Computed values

O at the asymmetric 61.9° grain boundary (1 -5 5)/(-7 -1 1) (Σ17) in fluorite CoSi2, lowest arrangement found, 3.96 solute atoms per nm² / RPBE (remark: not checked against measurements; the solute changed the boundary's structure; a lower structure may exist) / segregation energy from its most stable site in bulk CoSi2 (negative if bound) (mean per solute atom): -1.68 eV